Simulation summary

Ni3S2(01-12) on a Cu2SiSe3(010) substrate by r²SCAN+rVV10 → smallest cross-interface atomic separation 2.22 angstrom, interfacial dipole energy -0.56 eV
AuZn(110) on an AgGaTe2(110) substrate by r²SCAN+rVV10 → smallest cross-interface atomic separation 2.52 angstrom, interfacial dipole energy 0.29 eV
MnPd(001) on an Ar(100) substrate by r²SCAN+rVV10 → smallest cross-interface atomic separation 3.37 angstrom, interfacial dipole energy 0.49 eV
Pt(111) on a polar orthorhombic ZrO2(110) substrate by r²SCAN+rVV10 → smallest cross-interface atomic separation 2.05 angstrom, interfacial dipole energy 1.65 eV
FePt(101) on a La2SiO5(010) substrate by r²SCAN+rVV10 → smallest cross-interface atomic separation 1.94 angstrom, interfacial dipole energy 1.52 eV
CoSi2(110) on a Ca3SiO(001) substrate by r²SCAN+rVV10 → smallest cross-interface atomic separation 2.45 angstrom, interfacial dipole energy 3.06 eV
Cu(100) on a La3TaO7(100) substrate by r²SCAN+rVV10 → smallest cross-interface atomic separation 1.90 angstrom, interfacial dipole energy 2.69 eV
HgIn(01-12) on a RbDyS2(10-14) substrate by r²SCAN+rVV10 → smallest cross-interface atomic separation 2.71 angstrom, interfacial dipole energy 1.12 eV
Sc2O2S(0001) on a GaF3(0001) substrate by r²SCAN+rVV10 → smallest cross-interface atomic separation 1.80 angstrom
TiSb2(101) on a CoSb3(110) substrate by r²SCAN+rVV10 → smallest cross-interface atomic separation 2.25 angstrom
Ni3P(110) on a Zn2SnO4(001) [spinel (100)] substrate by r²SCAN+rVV10 → smallest cross-interface atomic separation 1.62 angstrom, interfacial dipole energy 0.50 eV
CuAl2(110) on a Li2O(111) substrate by r²SCAN+rVV10 → smallest cross-interface atomic separation 1.81 angstrom, interfacial dipole energy 2.20 eV
Pm-3m YPt3(100) on R3m KNO3(11-20) by r²SCAN+rVV10 → smallest cross-interface atomic separation 2.35 angstrom, interfacial dipole energy 0.77 eV
CuAu3(100) on a tetragonal GeO2(100) substrate by r²SCAN+rVV10 → smallest cross-interface atomic separation 1.99 angstrom, interfacial dipole energy -1.39 eV
Pd2Ge(10-11) on a HgCdTe2(001) [zincblende (100)] substrate by r²SCAN+rVV10 → smallest cross-interface atomic separation 2.65 angstrom, interfacial dipole energy 0.14 eV
Pm-3m AuZn(110) on Cc Cu2SnS3(010) by r²SCAN+rVV10 → smallest cross-interface atomic separation 2.31 angstrom, interfacial dipole energy -0.12 eV
P-4m2 CdZnTe2(112) [zincblende (110)] on Ima2 Sr2In2O5(100) by r²SCAN+rVV10 → smallest cross-interface atomic separation 1.83 angstrom, interfacial dipole energy 1.08 eV
TiAl3(112) on a BaPdS2(010) substrate by r²SCAN+rVV10 → smallest cross-interface atomic separation 2.32 angstrom, interfacial dipole energy 1.09 eV
IrO2(100) on a CdSnAs2(101) substrate by r²SCAN+rVV10 → smallest cross-interface atomic separation 2.14 angstrom, interfacial dipole energy 1.18 eV
Ag(111) on a HfS2(0001) substrate by r²SCAN+rVV10 → smallest cross-interface atomic separation 2.70 angstrom, interfacial dipole energy -0.48 eV
P-6m2 TaN(10-10) on I4/mmm Sr2TiO4(001) by r²SCAN+rVV10 → smallest cross-interface atomic separation 2.82 angstrom, interfacial dipole energy 1.35 eV
NdMg2(111) on a rhombohedral InSe(0001) substrate by r²SCAN+rVV10 → smallest cross-interface atomic separation 2.55 angstrom, interfacial dipole energy -1.71 eV
Pm-3m VIr3(111) on P63/mmc BN(0001) by r²SCAN+rVV10 → smallest cross-interface atomic separation 3.46 angstrom, interfacial dipole energy 0.94 eV
ScAl3(100) on a BaCu2S2(100) substrate by r²SCAN+rVV10 → smallest cross-interface atomic separation 2.31 angstrom, interfacial dipole energy -1.09 eV
Fd-3m HfW2(110) on Cc Cu2GeS3(010) by r²SCAN+rVV10 → smallest cross-interface atomic separation 2.30 angstrom, interfacial dipole energy -0.60 eV
B13C2(01-12) on a cubic ZnS(110) substrate by r²SCAN+rVV10 → smallest cross-interface atomic separation 1.92 angstrom, interfacial dipole energy -0.04 eV
Zr(0001) on an AuBr(001) substrate by r²SCAN+rVV10 → smallest cross-interface atomic separation 2.70 angstrom, interfacial dipole energy -1.03 eV
PtSn(10-11) on a TiS2(0001) substrate by r²SCAN+rVV10 → smallest cross-interface atomic separation 2.38 angstrom, interfacial dipole energy -1.04 eV
Pd3Te2(021) on a SiSe2(100) substrate by r²SCAN+rVV10 → smallest cross-interface atomic separation 2.55 angstrom
HfMo2(100) on a TiP2S6(100) substrate by r²SCAN+rVV10 → smallest cross-interface atomic separation 2.32 angstrom, interfacial dipole energy -1.71 eV
ThGe(100) on a HfPdSn(110) substrate by r²SCAN+rVV10 → smallest cross-interface atomic separation 2.68 angstrom, interfacial dipole energy -0.47 eV
Pt2Ge(11-21) on a CaPdF6(01-12) substrate by r²SCAN+rVV10 → smallest cross-interface atomic separation 1.79 angstrom, interfacial dipole energy -2.06 eV